DFT results

- B1 barium monoxide(110), 11.7 Å thick film: HSE06@PBE IP 3.8 eV; vs experimental value: BaO (Fm-3m): ionisation energy = 5 eV (photoemission threshold)
- cubic perovskite barium titanium oxide: PBE highest Γ-point phonon frequency of the simulation cell 716.9 cm-1
- 3C-SiC (F-43m), neutral H interstitial, 54-atom cell, Si-rich: PBE formation energy 2.6 eV
- theta-aluminium oxide, Ga-for-Al substitution (Ga_Al) (4-fold site), sublattice concentration 1/12: LDA cell length a 11.75 angstrom, unit cell dimension b 2.906 angstrom, cell length c 5.612 angstrom, mean dopant–neighbour distance over the 4 closest atoms 1.822 angstrom, relative variation of the volume per atom 0.790 %